Computed values

tetragonal Ag<sub>2</sub>AuSn [I-4m2] was studied in DFT (PBEsol), where its directionally averaged resistivity–mean free path product equals 14.44 10⁻¹⁶ Ω m², its basal-plane resistivity scaling figure of merit (ρ<sub>0λ</sub>) equals 13.17 10⁻¹⁶ Ω m², its c-axis resistivity–mean free path product equals 17.90 10⁻¹⁶ Ω m², its ν<sub>H</sub> equals 0.408, its longitudinal wave speed c<sub>L</sub> in a polycrystal equals 3.355 km/s and its transverse sound velocity v<sub>t</sub> of the polycrystalline aggregate equals 1.320 km/s.